DFT results

Calculations on monoclinic O₂W with r2SCAN+U yield an enthalpy of formation of -1.98 eV per atom. Experimentally, it has a formation enthalpy of -589.5 kJ/mol (298.15 K). With r2SCAN+rVV10, we obtain for Ga₂Se₂Si₃ (space group #164) a shear modulus of 28 GPa and a tensile modulus of 68 GPa. Calculations on ordered Mg₀.₂₅Hg₀.₇₅S (space group #121) (temperature: 900, bands: hse06, carriers: electrons, doping: 19) with strained cells' stresses (r2SCAN+rVV10) yield a longitudinal elastic stiffness given to AMSET of 81 GPa. Calculations on the (0001) surface of Hf₄O (space group #164) with GGA-PBEsol yield a surface energy σ of 1.08 J/m^2.